Calculated properties

At the DFT-r2SCAN level, Sc3ZrTi (space group Amm2) shows a fractional change in magnetic moment per fractional change in volume of 2.48 and a bulk modulus B of 66.8 GPa.
At the DFT-r2SCAN level, Tb6Mn23 (space group Fm-3m) shows a partial DOS of Tb 5d states at EF per eV and Tb atom of 0.56 and a partial DOS of Mn 3d states at EF per eV and Mn atom of 0.25.
According to r2SCAN+rVV10, La2NTe (space group P4/nmm) has a CIE L* of 49, a redness (a*) of -1, a b* (CIELAB color) of -12 and a CIE 1976 a,b chroma of 12.
According to r2SCAN + spin-orbit coupling, WO(P2O7) (space group C2/m) has a spin-splitting energy ΔE (VB) of 0.00 meV, a VB spin-splitting coefficient α of 0.00 eV Å, a spin splitting of the conduction band of 0.00 meV and a conduction-band spin-splitting coefficient α of 0.00 eV Å.
According to DFT-r2SCAN, Mg8Pt2Ge (space group C2/m) has an optical dielectric constant (real part, 633 nm) of -9.3 and an ε2 at 633 nm of 21.
At the DFT-r2SCAN level, Ni8RhS8 (space group Fm-3m) shows a reflectance trough wavelength of 400 nm and a reflectance R(λ_dip) of 47 %.
According to DFT-r2SCAN, Mg2Cu4Zn3 (space group C2/m) has a volume per atom of 13.8 Å³/atom.
At the r2SCAN shifted to the HSE06 gap + spin-orbit coupling level, SrYb(CN2)Br2 (space group Cm) shows a computed onset energy in excess of the band gap Eg of 0.27 eV, a photon energy hν at the 10 per micron onset of direct absorption of 2.93 eV, a direct absorption coefficient at 589 nm of 0.00 per μm and a η_max of an ideal 0.5 μm thick solar cell (direct transitions only) of 8.9 %.
At the DFT-r2SCAN level, LaYRhIr (space group F-43m) shows an average atomic basin volume of lanthanum from Bader analysis of 19.6 Å3, an average atomic basin volume of yttrium from Bader analysis of 14.7 Å3, an average atomic basin volume of rhodium from Bader analysis of 23.9 Å3 and an average atomic basin volume of iridium from Bader analysis of 27.7 Å3.
At the r2SCAN+rVV10 level, Y10IrSb5 (space group Pmc21) shows a density of states at the Fermi level of 0.61 per eV per atom.
At the r2SCAN+rVV10 level, Ga2ZrCl6 (space group P21/c) shows a volume per atom of 26.5 Å³/atom.
At the DFT-r2SCAN level, Na3H2I (space group Immm) shows an effective mass of electrons along the crystallographic a axis of 0.42 mₑ, an electron effective mass along b of 0.46 mₑ and an electron effective mass along [001] of 0.57 mₑ.
According to DFT-r2SCAN, BaSr7 (space group Fm-3m) has a C11 of 14.8 GPa, a C12 of 9.8 GPa and a C44 of 12.2 GPa.
According to r2SCAN+U+rVV10 shifted to the HSE06 gap, In2GaCrBr6 (space group R-3) has a refractive index n (λ → ∞) of 2.56, an optical permittivity ε_opt of 6.57, a RI at 589 nm of 2.93, an optical birefringence (λ → ∞) of 0.097, a 589 nm birefringence of 2.416 and a photon energy hν at the 1 per micron onset of direct absorption of 1.60 eV.
According to r2SCAN+U+rVV10, K2MnGeBr6 (space group R-3) has an electron DOS effective mass of 0.96 mₑ, a CB effective density of states at 300 K of 2.4e+19 cm^-3, an energy separation to the next conduction band of the same spin of 0.40 eV, an effective hole mass of 1.6 mₑ, a density-of-states mass md* for holes of 2.2 mₑ and a valence band effective density of states Nv at 300 K of 8.2e+19 cm^-3.
At the DFT-r2SCAN level, Zr5Ga (space group Cmmm) shows a Zr–Zr nearest-neighbor distance of 3.08 Å and a nearest-neighbour Zr–Ga distance of 3.09 Å.
At the DFT-r2SCAN level, ZrRu2IrB (space group P4/mmm) shows a modulus of rigidity (G) of 163 GPa, a Young modulus of 406 GPa, a negative ratio of transverse to axial strain of 0.24, a crystal density of 11.9 g/cm^3, a bulk modulus B of 264 GPa and a universal anisotropy factor AU of 0.25.
At the r2SCAN+U level, BiMnTeO6 (space group P21/c) shows a C11 of 244 GPa, a C12 of 103 GPa, a C13 of 79.2 GPa, a C22 of 203 GPa, a C23 of 62.8 GPa and a C33 of 142 GPa.
According to DFT-r2SCAN, Mg8Ru (space group I4/mmm) has a zz component of the Ru electric-field-gradient tensor in its principal axis system of -0.36 ×10²¹ V/m², a quadrupole asymmetry parameter for ruthenium of 0.00, a Ru NQCC (absolute value) of 3.96 MHz and a highest Ru NQR frequency of 1.19 MHz.
At the r2SCAN+rVV10 level, Ba2Pt2Sb (space group C2/c) shows a maximum ρλ over the transport axes of 48.5 ×10⁻¹⁶ Ω m².
At the DFT-r2SCAN level, TiGaAl (space group I41/amd) shows a ⟨q_Bader⟩(Ti) of 0.98 e, a ⟨q_Bader⟩(Ga) of -0.96 e and a ⟨q_Bader⟩(Al) of -0.03 e.
At the DFT-r2SCAN level, Y7Sn3C2 (space group I4/mmm) shows an optical dielectric constant (real part, 633 nm) of 7.8 and an ε2 at 633 nm of 17.
According to r2SCAN+rVV10, C17H15NO3 (space group P-1) has a zz component of the N electric-field-gradient tensor in its principal axis system of 4.31 ×10²¹ V/m², a quadrupole asymmetry parameter for nitrogen of 0.44, a N NQCC (absolute value) of 2.13 MHz and a highest N NQR frequency of 1.83 MHz.
At the r2SCAN+rVV10 level, Cs3Sr2Br7 (space group I4/mmm) shows a n(Cs 5p) per atom summed over filled states of 6.0, a Cs 5p-band center vs. VBM (occupied states) of -6.67 eV, a n(Br 4p) per atom summed over filled states of 5.8 and a Br 4p-band center vs. VBM (occupied states) of -0.85 eV.